DFT results

AlCoCu3 (I4mm) by SCAN+rVV10 => density of states within about 0.2 eV of the Fermi level 0.374 states/eV per atom, spin polarisation near the Fermi level -17.87 %, largest spin moment on one atom 1.696 μB
Ta3CaN (Cmcm) by PBEsol => density of states within about 0.2 eV of the Fermi level 0.570 states/eV per atom, shear modulus (Hill average) 69.40 GPa, Young's modulus (Hill average) 176.2 GPa, Poisson's ratio (Hill average) 0.269, longitudinal speed of sound in a polycrystal 4.293 km/s, transverse speed of sound in a polycrystal 2.413 km/s
Cu3Fe2Ir4 (C2/m) by HISS => density of states within about 0.2 eV of the Fermi level 0.388 states/eV per atom, spin polarisation near the Fermi level -30.74 %, largest spin moment on one atom 3.514 μB
IrRu3Zr2 (R-3m), +1.5% biaxial strain parallel to (0001), zero out-of-plane strain by optB88-vdW (remark: doubtful: the average over energy may be far from the value at the Fermi level itself, and can even change the other way) => density of states within about 0.2 eV of the Fermi level 1.190 states/eV per atom
CrMo3C2N2 (P-6m2) by PBEsol => density of states within about 0.2 eV of the Fermi level 0.364 states/eV per atom
Nb2PtS4Se2 (C2/m), +2.4% biaxial strain parallel to (010), zero out-of-plane strain by HSE06+D3(BJ) => density of states within about 0.2 eV of the Fermi level 0.137 states/eV per atom
ScPd2Ga4 (R-3m) by HSE12s => density of states within about 0.2 eV of the Fermi level 0.289 states/eV per atom
Gd2MoO2 (I4/mmm), uniaxial [001] strain of +1% by r²SCAN => density of states within about 0.2 eV of the Fermi level 0.129 states/eV per atom, spin polarisation near the Fermi level -51.05 %, largest spin moment on one atom 6.783 μB